Task: estimate the hybrid DFT (HSE06) result for a two-dimensional (2D) nanosheet of BiSb₃S₆ (remark: doubtful: the cells may differ in a second way, such as a distortion that only some of them made, so their differences needn't come from the stated change).
Answer: valence band maximum below the vacuum level 5.95 eV

Task: estimate the PBE+D3(BJ) result for W₂Se₃Te in P3m1 (+2% (0001) biaxial strain).
Answer: harmonic mean of the directional hole effective masses 0.819 m_e, total energy per atom referenced to zero strain 10.52 meV per atom and half-trace of the in-plane stress tensor (compression negative) 3.959 GPa

Task: estimate the AM05 result for CuAlTe2 in P3m1 (-2% biaxial strain in the (0001) plane).
Answer: total energy per atom referenced to zero strain 7.747 meV per atom and half-trace of the in-plane stress tensor (compression negative) -2.300 GPa

Q: What does DFT-LDA give for TiSi₇C₈ in P3m1?
A: The ΔHf is -0.21 eV/atom.

Q: What does DFT (r2SCAN) give for PbSi₄C₅ in R3m (-1.2% (0001) biaxial strain)?
A: The harmonic mean of the directional hole effective masses is 0.590 m_e.

Q: What does GFN1-xTB (tight binding) give for indium nitride in P6₃/mmc?
A: The shear modulus (VRH average) is 26.35 GPa, the Young's modulus (Voigt–Reuss–Hill average) is 72.88 GPa, the relative energy vs. the wurtzite polymorph is 363.5 meV per atom and the νH is 0.383.

Task: estimate the DFT (PBE) result for SbGaAs₂ in P-4m2 (remark: without LO-TO splitting).
Answer: maximum zone-center phonon frequency (no LO-TO splitting) 203 cm^-1

Q: What does DFT (PBEsol) give for Ti₃VSi₄ in Pm?
A: The cell volume per atom is 14.1 Å3/atom.